CoCp(CO)2 adsorbed on amorphous Al2O3 with 7.2 F per nm², not dissociated, surface concentration 0.90E14 cm-2 | ωB97M-V//r²SCAN+rVV10 (remark: not checked against measurements; one small patch, and a learned potential made the glass; the surface is metastable, as it has a lower form; a bond of the surface opens) | E_ads (negative for stable adsorption): -1.19 eV
amorphous SiO2 with 4.1 OH per nm², reaction [C4H12NSi]* + Mo(C6H6)2 → [C4H12NSi]Mo(C6H6)* + C6H6 at a full inhibitor layer of bis(dimethylamino)dimethylsilane (bound by SiMe2(NMe2)2 + H* → SiC4H12N* + C2H7N; 2.1 per nm²), 1.45 nm² cell, gas at 10 Pa | transition-state theory on ωB97M-V//r²SCAN+rVV10 (remark: not checked against measurements; from a constrained structure, not a true saddle; one patch of a glass that a learned potential made; the slab has a lower form; with estimated vibrations) | Arrhenius activation energy Ea with the adsorbed state as initial state, T = 250 °C: 1.71 eV | log10 of the first-order rate constant for reaction of the adsorbed species, in s⁻¹, at 250 °C: -4.5
thermal ALD of Ni2Si on Ni-terminated δ-Ni2Si(100) (axes b < a < c) from Ni(iPr-dad)2, then SiH3Cl, doses: 10 Pa for 2 s then 100 Pa for 10 s, with 5 s purges, iPr-dad: 1,4-diisopropyl-1,4-diazabutadiene | a mean-field microkinetic model on RPBE//rev-vdW-DF2 (worse than guessing on published processes) (remark: this model missed its lab check; growth from the precursor alone may be false; the model has no sink for the precursor's carbon, so any that stays limits growth; some by-products' volatility is assumed; saturation is unsure, as dense layers rebuild the surface; no growth of Ni2Si; that may be false, as this functional puts deposition too far uphill) | net growth per cycle (GPC) of Ni at 100 °C: 0.00 atoms/nm² | net growth per cycle (GPC) of Si at 100 °C: 0.00 atoms/nm² | net growth per cycle (GPC) of Ni at 200 °C: 0.00 atoms/nm² | net growth per cycle (GPC) of Si at 200 °C: 0.00 atoms/nm² | net growth per cycle (GPC) of Ni at 300 °C: 0.00 atoms/nm² | net growth per cycle (GPC) of Si at 300 °C: 0.00 atoms/nm²
L21 LaAg₂In, at the r2SCAN equilibrium geometry | LAK + Boltzmann transport with a constant relaxation time (remark: the same calculation in r2SCAN missed its lab check on Hall coefficients for a constant mean free path; the lattice has imaginary phonons at 295 K in one or more functionals) | weak-field ordinary Hall coefficient at 295 K: -0.504 ×10⁻¹⁰ m³/C
polar orthorhombic Hf₀.₅Zr₀.₅O₂ (space group 29) with cation-site Mn at 3.12% and compensating O vacancies on 1.56% of the O sublattice, fully relaxed at zero stress, one Zr₁₆Hf₁₅MnO₆₃ special quasirandom structure, uniform switching path that exchanges the polar and spacer layers | r²SCAN+rVV10 (remark: not checked against measurements; another path to the same state is lower) | polarization reversal barrier: 105.1 meV per formula unit
wurtzite gallium(III) nitride in P6₃mc, N-site Ge (Ge_{N}), charge +1, spin 1, about C3v symmetry, nucleus: Ga with 3 N at 1.90 to 1.92 Å and 1 Ge at 2.35 Å, 2.35 Å from the atom with the most spin, mean of 3 alike | r²SCAN on HSE06 geometries | e²qQ/h for ⁶⁹Ga: 36.2 MHz | integrated spin magnetization in the atom's Voronoi volume: 0.125 electrons
Si₃N₄(0001) (β phase, NH₂: 6.0 nm⁻², NH: 6.0 nm⁻²), Ga atom (in CH5GaN; bonded to N and C, and to 2 N of the surface) of the adsorbed product of the step N-GaMe2* + NH3 → N-GaMe(NH2)* + CH4 (earlier: GaMe3 binds at N-H and loses Me as CH4), surface concentration Γ = 0.67 nm⁻² | PBEsol ΔSCF on r²SCAN+rVV10 geometries (remark: not checked against measurements; the product may have lower forms) | Ga 2p3/2 XPS chemical shift vs. Ga bonded to 3 C in gas-phase TMGa: -2.47 eV
gas-phase dissociative ionization e⁻ + Si(nBu)Cl2 → SiCl2⁺ + nBu + 2 e⁻ | ωB97M-V//ωB97X-D3(BJ) (remark: not checked against measurements) | minimum energy thermochemically required for the reaction at 0 K: 11.42 eV
an O vacancy in amorphous In-Ga-Zn oxide (In:Ga:Zn = 2:3:1), mean over O sites bonded to 1 In + 2 Ga + 1 Zn | r2SCAN (remark: a learned potential made the glass; not checked against measurements) | relative site energy versus the average O site (q = +2): -0.07 eV
pair of neutral Mg and Kr atoms in vacuum, vs. Ecm, classical scattering on the repulsive part of V(r), lowest state found | scalar-relativistic LDA (remark: not checked against measurements) | momentum-transfer cross section at 100 eV: 3.56 Å² | momentum-transfer cross section at 300 eV: 1.94 Å² | momentum-transfer cross section at 1000 eV: 0.952 Å² | momentum-transfer cross section at 3000 eV: 0.431 Å²
gas-phase dissociative electron attachment e⁻ + Ga(MeCp)Me2 → GaMe2 + MeCp⁻ | ωB97M-V//ωB97X-D3(BJ) (remark: not checked against measurements) | minimum energy thermochemically required for the reaction at 0 K: 1.26 eV
antipolar orthorhombic (Pbca) HfO2 with Ba on 3.12% of the cation sites and compensating vacancies on 1.56% of the O sites, clamped to the polar phase's (111) plane at -1% biaxial strain, in its own lowest orientation, one quasi-random Hf31BaO63 cell | LDA (remark: not checked against measurements) | short lattice constant of the pseudocubic cell: 4.944 Å | intermediate pseudocubic lattice constant: 5.016 Å | max(apc, bpc, cpc): 5.180 Å
Mo(CH3C(O)CHC(CH2)O)(acac) adsorbed on Mo(321), acac: acetylacetonate | RPBE//rev-vdW-DF2 (remark: the same calculation in rev-vdW-DF2 missed its lab check) | formation energy referenced to solid Mo and gas-phase CH₄, H₂O and H₂: 10.52 eV
intermediate in the aqueous oxidation of the Si-H bond of SiF3-H by peracetic acid, 3 further explicit waters, etchant at 1 mol/L, multistep oxidation; at this point: adduct | B3LYP-D4/C-PCM | Si–H distance to the leaving group: 1.477 Å | new Si–O bond length: 1.809 Å | angle subtended at the central atom by the added group and the leaving group: 82 deg
CH₂NH₂_ads → CH₂NH_ads + H_ads step on the Ru/Si-terminated surface of CsCl-type RuSi(110) | r²SCAN+rVV10//rev-vdW-DF2 (remark: not checked against measurements) | reaction energy with each species adsorbed separately: 0.27 eV
CCHCHCCCHO on Ir(211) | RPBE//rev-vdW-DF2 (remark: the same calculation in rev-vdW-DF2 missed its lab check) | E_f [CH₄(g)/H₂O(g)/H₂(g) reference]: 8.70 eV
zinc blende gallium(III) phosphide, P-site Cl (Cl_{P}) | G0W0 from r²SCAN + r²SCAN relaxation energies (remark: a charge may not be stable; not converged with the cell's size; not checked against measurements) | (+1/+2) double donor level above the valence band: 1.64 eV | (0/+1) donor level above the valence band: 1.58 eV | (-1/0) acceptor level above the valence band: 2.40 eV | (-2/-1) double acceptor level above the valence band: 2.39 eV
nickel monosilicide in Pnma, unsupported 0.77-nm-thick nanosheet with (100) faces, made, 12-atomic-layer slab, both surfaces Si-terminated, unrelaxed spacing of 0.87 Å to the subsurface Ni layer, ordered H adlayer (5.4 atoms/nm²) on the top surface, T = 300 K, transport along [010] | RPBE on rescaled r²SCAN geometries (remark: not checked against measurements) | width-normalized ballistic conductance at ΔEF = -0.2 eV: 6.39 G₀/nm | width-normalized ballistic conductance at ΔEF = -0.1 eV: 6.31 G₀/nm | width-normalized ballistic conductance at ΔEF = +0.1 eV: 5.15 G₀/nm | width-normalized ballistic conductance at ΔEF = +0.2 eV: 3.78 G₀/nm
reaction AlH(Me-amd)* → Al(Me-amd)* + H* on Co(0001), Me-amd: N,N'-dimethylacetamidinate | harmonic transition-state theory on optB88-vdW//rev-vdW-DF2 (remark: the same calculation in rev-vdW-DF2 missed its lab check on barriers) | log10(k1/s⁻¹), forward step, T = 200 °C: 3.6 | log10(k1/s⁻¹), forward step, T = 300 °C: 4.9 | log10(k1/s⁻¹), forward step, T = 400 °C: 5.9 | log10 of the reverse rate constant in s⁻¹ at 300 °C, per site at unit coverages: 4.3
[Ta(O₂)₃(H₂O)₂]⁻(aq), distorted dodecahedral, singlet, ligand bound by 6 O; ligand, in any protonation state: peroxide | ωB97M-V/SMD//B3LYP-D4 with no outer waters | intrinsic atomic orbital partial charge on tantalum: 1.89 e | average O₂ ligand charge (IAO): -1.09 e | average intrinsic atomic orbital (IAO) charge per coordinated water molecule: 0.19 e | q_IAO(most positive H): 0.446 e
Ru atom inserted into amorphous Zr₂Al₂O₇, net charge +2, Fermi energy at midgap, cell average over ground-state sites | HSE06 on r²SCAN geometries (remark: not checked against measurements; a learned potential made the glass; the glass settled further in some cells) | dissolution energy with respect to a free Ru atom: -3.60 eV
borophosphosilicate glass (BPSG) with 3 B and 2 P atoms per 14 Si atoms (Si₂₈B₆P₄O₇₅ cell), one Ar atom, migration bottleneck in a single cell, within a ring of 7 Si, 1 B, 3 P and 11 O, nearest atom of the unperturbed glass 2.36 Å from the center, Ar–O the shortest contact at 2.69 Å | rev-vdW-DF2 on r²SCAN+rVV10 geometries (remark: not checked against measurements; the glass is a bond-switching model) | bottleneck energy of the easiest permeation path through the glass, relative to the permeant in vacuum: 0.81 eV | percolation barrier for diffusion through the glass, measured from the deepest site: 1.00 eV
O vacancy in the vicinity of the a-InGaZnO₄/a-HfO₂ interface, 2.6 Å into the amorphous InGaZnO4 from interface 2, total charge 0, reaction: the O vacancy + H2 → 2 H on its cations | HSE06 (remark: one path at one site in one model; not checked against measurements) | ΔEIS vs. neutral site + H₂(g): 0.74 eV | energy at the top of the minimum-energy path relative to the unreacted neutral site and isolated H₂: 1.32 eV | EFS − E(site⁰) − E(H₂, gas): 0.19 eV
Al(CH₃)₃Cl + RuCl(CO)₃ → Ru(CH₃)Cl(CO)₃ + Al(CH₃)₂Cl reaction with all species adsorbed on Al-terminated RuAl(100) | harmonic transition-state theory on optB88-vdW//rev-vdW-DF2 (remark: the same calculation in rev-vdW-DF2 missed its lab check on barriers; an adsorbate has partly split) | log10(kf/s⁻¹) at 200 °C, per site at unit coverages: 0.8 | log10(kf/s⁻¹) at 300 °C, per site at unit coverages: 3.0 | log10(kf/s⁻¹) at 400 °C, per site at unit coverages: 4.6
wurtzite AlN in P63mc, Ge on N's site, charge 0, spin 1/2, about C1 symmetry, nucleus: N with 4 Al at 1.87 to 1.89 Å, 3.13 Å from the atom with the most spin, mean of 2 alike | r²SCAN on HSE06 geometries (remark: in a test radical the isotropic part was over 25% off the all-electron value) | a_iso(¹⁴N): 6.29 MHz | dipolar hyperfine coupling T of ¹⁴N (A∥ = A_iso + 2T): 1.70 MHz
LN in R3c, LiNbO₃-type phase, compressed in the [10-10] direction under uniaxial stress conditions | r2SCAN | compressive load per unit instantaneous area at 0.8% axial shortening: 1.43 GPa | compressive load per unit instantaneous area at 2% axial shortening: 3.81 GPa | compressive load per unit instantaneous area at 4% axial shortening: 7.99 GPa | compressive load per unit instantaneous area at 6% axial shortening: 12.5 GPa | compressive load per unit instantaneous area at 8% axial shortening: 17.4 GPa | compressive load per unit instantaneous area at 10% axial shortening: 22.4 GPa
pair of neutral Be and Lu atoms in vacuum, lowest-energy electronic solution found, head-on encounter, energy as ECM | scalar-relativistic PBE0 (remark: not checked against measurements) | r_min(E = 1000 eV): 0.3813 Å | r_min(E = 3000 eV): 0.2442 Å
bare (111) face of copper, reaction Hf(NMe2)4 → Hf(NMe2)3* + NMe2* (Hf(NMe2)4 = tetrakis(dimethylamido)hafnium) at a full inhibitor layer of 1,3-dimethylimidazol-2-ylidene (bound by IMe → C5H7N2* + ½ H2; 3.4 per nm²), less one molecule per cell,, 10 Pa gas pressure, 1.48 nm² cell | transition-state theory on r²SCAN+rVV10 (remark: not checked against measurements; the inhibitors move aside, over an unknown barrier; the product can fall back, so it assumes a further step that takes 1 s; with estimated vibrations) | common logarithm of the net per-site reaction rate in s⁻¹ at 150 °C, competition from other reactions ignored: -34.9 | common logarithm of the net per-site reaction rate in s⁻¹ at 250 °C, competition from other reactions ignored: -31.8 | common logarithm of the net per-site reaction rate in s⁻¹ at 350 °C, competition from other reactions ignored: -29.6
amorphous In2O3, In atom (bonded to 5 O; 3.22 Å from the defect) at an O vacancy holding one H (charge +1; as H on metal; the missing O was bonded to 3 In; nearest metals In at 2.0 Å, In at 2.2 Å, In at 2.5 Å, In at 3.2 Å and In at 3.7 Å) | HSE06 on r²SCAN geometries (remark: such values missed their lab check, which had only other elements; a learned potential made the glass) | quadrupole coupling constant C_Q of ¹¹⁵In: 308 MHz
zinc blende indium(III) phosphide in F-43m, In-site Ga (Ga_{In}), charge q = 0, n_def = 1×10²⁰ cm⁻³ | HSE06 (partly with r²SCAN force constants) + T-matrix and Boltzmann transport (remark: the same calculation in r2SCAN missed its lab check) | ⟨τph-def⁻¹⟩ at 0.5 THz (IFC perturbation only): 0.0040 ns⁻¹ | ⟨τph-def⁻¹⟩ at 1 THz (IFC perturbation only): 0.094 ns⁻¹ | ⟨τph-def⁻¹⟩ at 1.5 THz (IFC perturbation only): 1.1 ns⁻¹ | ⟨τph-def⁻¹⟩ at 2 THz (IFC perturbation only): 9.0 ns⁻¹ | ⟨τph-def⁻¹⟩ at 3 THz (IFC perturbation only): 14 ns⁻¹
t-ZrO₂ (110) slab in vacuum (P42/nmc, 2 cation layers), orientation given in the axes of a 3.6 × 3.6 × 5.2 Å cell, both faces clean, constrained to its original symmetry | HSE06 on r²SCAN+rVV10 geometries (remark: not checked against measurements) | relative energy of the parent bulk polymorph, referenced to bulk monoclinic P21/c: 95.3 meV per cation
low-density amorphous structure of InGaZnO₄ at 4.75 grams per cubic centimetre, O atom (bonded to 2 In, 1 Ga and 1 Zn; 2.80 Å from the defect) at an O vacancy (charge +2; the missing O was bonded to 1 In and 3 Zn; nearest metals In at 2.0 Å, Zn at 2.0 Å, Zn at 2.3 Å, Zn at 3.1 Å and Zn at 3.2 Å) | HSE06 on r²SCAN geometries (remark: such values missed their lab check; a learned potential made the glass) | ¹⁷O NMR quadrupolar coupling parameter C_Q: 3.04 MHz